Computed values

When the (11-20) surface plane of ordered Hg0.5Zn0.5Te (R3m) (4.4 Å film) is calculated with RPBE, the E_surf is 0.13 J/m². When the (10-10) surface of AlInO3 (P63/mmc) (11.3 Å film) is calculated with PET-OMAD-S+D3(BJ) (machine-learned potential), the E_surf is 1.48 J/m².